First-principles data

Compound; Symmetry; System; Functional; Remark; Isotropic ²⁷Al HFCC [MHz]; ²⁷Al dipolar hyperfine coupling b (A_∥ = a_iso + 2b) [MHz]
alpha-aluminum oxide; R-3c; silver in an interstitial position, charge +2, spin 1/2, about Ci symmetry, nucleus: Al with 6 O at 1.80 to 2.10 Å, 2.87 Å from the atom with the most spin, mean of 2 alike; r²SCAN on HSE06 geometries; the isotropic part lacks core polarization; -4.08; 0.43
wurtzite AlN; P63mc; Ga on Al's site next to a vacancy of N, charge 0, spin 1/2, about C1 symmetry, nucleus: Al with 3 N at 1.89 to 1.91 Å, 2.96 Å from the atom with the most spin; r²SCAN on HSE06 geometries; "rough, as it's sensitive to the k-mesh; the isotropic part lacks core polarization"; -28.0; 3.68